With r²SCAN with spin–orbit coupling, we obtain for Rb2CuIrCl6 (space group P-3m1) a valence-band spin splitting of 0.00 meV, a valence-band spin-splitting coefficient α of 0.00 eV Å, a CB spin splitting of 0.00 meV and a k-linear conduction-band spin-splitting coefficient of 0.00 eV Å.
With r²SCAN with spin–orbit coupling, we obtain for Cs₃Ca₂MgCl₉ (space group P3̄m1) a valence-band spin splitting of 0.00 meV, a valence-band spin-splitting coefficient α of 0.00 eV Å, a CB spin splitting of 0.00 meV and a k-linear conduction-band spin-splitting coefficient of 0.00 eV Å.
Calculations on K₄Y₃ScSe₈ (space group R3̄m) with r²SCAN with spin–orbit coupling yield a valence-band spin splitting of 0.00 meV, a valence-band spin-splitting coefficient α of 0.00 eV Å, a CB spin splitting of 0.00 meV and a k-linear conduction-band spin-splitting coefficient of 0.00 eV Å.
With r²SCAN with spin–orbit coupling, we obtain for TlTi₂(PO₄)₃ (space group R3̄c) a valence-band spin splitting of 0.00 meV, a valence-band spin-splitting coefficient α of 0.00 eV Å, a CB spin splitting of 0.00 meV and a k-linear conduction-band spin-splitting coefficient of 0.00 eV Å.
Calculations on Ca₃AlN₃ (space group P6₃/m) with r²SCAN with spin–orbit coupling yield a valence-band spin splitting of 0.00 meV, a valence-band spin-splitting coefficient α of 0.00 eV Å, a CB spin splitting of 0.00 meV and a k-linear conduction-band spin-splitting coefficient of 0.00 eV Å.
Calculations on K₂Mg₃F₈ (space group C2/m) with r²SCAN with spin–orbit coupling yield a valence-band spin splitting of 0.00 meV, a valence-band spin-splitting coefficient α of 0.00 eV Å, a CB spin splitting of 0.00 meV and a k-linear conduction-band spin-splitting coefficient of 0.00 eV Å.
With r²SCAN with spin–orbit coupling, we obtain for Bi6SnTe10 (space group R-3m) a valence-band spin splitting of 0.00 meV, a valence-band spin-splitting coefficient α of 0.00 eV Å, a CB spin splitting of 0.00 meV and a k-linear conduction-band spin-splitting coefficient of 0.00 eV Å.
Calculations on Li3P7 (space group P212121) with r²SCAN with spin–orbit coupling yield a valence-band spin splitting of 0.00 meV and a CB spin splitting of 4 meV.
Calculations on CaYAgTeSe₂ (space group Cmcm) with r²SCAN with spin–orbit coupling yield a valence-band spin splitting of 0.00 meV, a valence-band spin-splitting coefficient α of 0.00 eV Å, a CB spin splitting of 0.00 meV and a k-linear conduction-band spin-splitting coefficient of 0.00 eV Å.
Calculations on K₂Li₂SeS (space group P4mm) with r²SCAN with spin–orbit coupling yield a valence-band spin splitting of 0.00 meV and a CB spin splitting of 0.00 meV.
With r²SCAN with spin–orbit coupling, we obtain for TlAc2PaS6 (space group R3) a valence-band spin splitting of 19 meV and a CB spin splitting of 66 meV.
Calculations on LiHCl₂ (space group Cm) with r²SCAN with spin–orbit coupling yield a valence-band spin splitting of 0.00 meV, a valence-band spin-splitting coefficient α of 0.07 eV Å and a CB spin splitting of 0.00 meV.
Calculations on baddeleyite-type LuOF with r²SCAN with spin–orbit coupling yield a valence-band spin splitting of 0.00 meV, a valence-band spin-splitting coefficient α of 0.00 eV Å, a CB spin splitting of 0.00 meV and a k-linear conduction-band spin-splitting coefficient of 0.00 eV Å.
Calculations on BaSrAgSb (space group F4̄3m) with r²SCAN with spin–orbit coupling yield a valence-band spin splitting of 4 meV and a CB spin splitting of 0.00 meV.
Calculations on Ba₂(HF)₃(AsF₆)(BF₄)₂F (space group P6₃/mmc) with r²SCAN with spin–orbit coupling yield a valence-band spin splitting of 0.00 meV, a valence-band spin-splitting coefficient α of 0.00 eV Å, a CB spin splitting of 0.00 meV and a k-linear conduction-band spin-splitting coefficient of 0.00 eV Å.
With r²SCAN with spin–orbit coupling, we obtain for C₈H₆O₅Pb (space group P2₁/c) a valence-band spin splitting of 0.00 meV, a valence-band spin-splitting coefficient α of 0.00 eV Å, a CB spin splitting of 0.00 meV and a k-linear conduction-band spin-splitting coefficient of 0.00 eV Å.
With r²SCAN with spin–orbit coupling, we obtain for Ba₄As₂IBr (space group P2/m) a valence-band spin splitting of 0.00 meV, a valence-band spin-splitting coefficient α of 0.00 eV Å, a CB spin splitting of 0.00 meV and a k-linear conduction-band spin-splitting coefficient of 0.00 eV Å.
Calculations on Cs7NbIn3As5 (space group P-1) with r²SCAN with spin–orbit coupling yield a valence-band spin splitting of 0.00 meV, a valence-band spin-splitting coefficient α of 0.00 eV Å, a CB spin splitting of 0.00 meV and a k-linear conduction-band spin-splitting coefficient of 0.00 eV Å.
With r²SCAN with spin–orbit coupling, we obtain for Rb₂AgCdCl₅ (space group Cmc2₁) a valence-band spin splitting of 110 meV, a valence-band spin-splitting coefficient α of 0.51 eV Å and a CB spin splitting of 0.00 meV.
Calculations on Rb2Ba(SeO3)2 (space group R-3m) with r²SCAN with spin–orbit coupling yield a valence-band spin splitting of 0.00 meV, a valence-band spin-splitting coefficient α of 0.00 eV Å, a CB spin splitting of 0.00 meV and a k-linear conduction-band spin-splitting coefficient of 0.00 eV Å.
With r²SCAN with spin–orbit coupling, we obtain for Rb₃CeF₇ (space group Cm) a valence-band spin splitting of 0.00 meV and a CB spin splitting of 1 meV.
Calculations on C24H20O4PRe (space group I-4) with r²SCAN with spin–orbit coupling yield a valence-band spin splitting of 3 meV and a CB spin splitting of 0.00 meV.
With r²SCAN with spin–orbit coupling, we obtain for Cs₂RbInCl₄ (space group P2/m) a valence-band spin splitting of 0.00 meV, a valence-band spin-splitting coefficient α of 0.00 eV Å, a CB spin splitting of 0.00 meV and a k-linear conduction-band spin-splitting coefficient of 0.00 eV Å.
Calculations on C13H13BrO3S (space group P-1) with r²SCAN with spin–orbit coupling yield a valence-band spin splitting of 0.00 meV, a valence-band spin-splitting coefficient α of 0.00 eV Å, a CB spin splitting of 0.00 meV and a k-linear conduction-band spin-splitting coefficient of 0.00 eV Å.